formula; symmetry; theory; remark; magnetic moment [Bohr magnetons per atom]
Cs2AgPBr6; Fm-3m; r2SCAN+rVV10; -; 0.00
TiTl2F6; P-3m1; r2SCAN+rVV10; -; 0.00
Pt2P3S; P-1; r2SCAN; -; 0.00
CaThBe2Si2; P-3m1; r2SCAN; -; 0.00
AgFeSe2; P-4m2; r2SCAN+rVV10; -; 0.00
SnIrMgLi; F-43m; r2SCAN; -; 0.00
HgPt2Li; P4/mmm; PBEsol; -; 0.00
Ti6AlC2H; R3m; r2SCAN; -; 0.00
ZrNbO2Cl4; P-1; r2SCAN+D4; -; 0.00
Li2WO3(TeO3); P31c; r2SCAN+rVV10; -; 0.00
BiPdBa; P-6m2; r2SCAN; -; 0.00
PdPrP; P63/mmc; r2SCAN; 4f moments left out; 0.00
HgLi2SiTe4; I-4; HSE06; -; 0.00
CoTa2Si2; P4/mbm; PBE; -; 0.00
Bi2TeCl; R-3m; r2SCAN+rVV10; -; 0.00
LaLi2RbF6; P4/mmm; r2SCAN; -; 0.00
Zn5MgO6; P31m; r2SCAN; -; 0.00
NiLuSi2P; Cmmm; r2SCAN; -; 0.00
Pd2LaSrH4; P4/mmm; r2SCAN; -; 0.00
Al2TeO6; P-31m; r2SCAN; -; 0.00
Li8GeO6; Cm; HSE06; -; 0.00
YHfF7; P21; r2SCAN; -; 0.00
AlMgGe; P4/nmm; PBEsol; -; 0.00
KCs2Sb; F-43m; r2SCAN+rVV10; -; 0.00
lanthanum metal (La); R-3m; LDA; -; 0.00
ZrY4Ge3; P-31m; PBE; -; 0.00
SbAsTe3; P3m1; optB86b-vdW; -; 0.00
demicheleite-(Br) (bismuth thiobromide); -; optB86b-vdW; -; 0.00
PbIn3Ag2; Fmm2; r2SCAN; -; 0.00
bismuth thioiodide (BiSI); P3m1; HSE06+D3; -; 0.00
Sn3Ti5O; P63/mcm; r2SCAN; -; 0.00
SnCdF6; R-3; r2SCAN; -; 0.00